Computed values

Within r2SCAN, the (310) NiFe3 surface in Pm-3n is found to have a specific surface energy of 2.44 J/m^2.